Calculated properties

When SrGeO₃ (P1̄, triclinic) is calculated with r2SCAN, the formation energy is -2.52 eV/atom.
We ran r2SCAN on MgCdSi₂Sb₄ (I4̄, tetragonal) and found that its formation energy is -0.06 eV/atom.
We ran HSE06 on SrZnFe(PO₄)₂ (P1̄, triclinic) and found that its formation energy is -2.40 eV/atom.
We ran r2SCAN on YZrNi₈B₂ (yttrium zirconium nickel boride) (P6/mmm, hexagonal) and found that its formation energy is -0.45 eV/atom.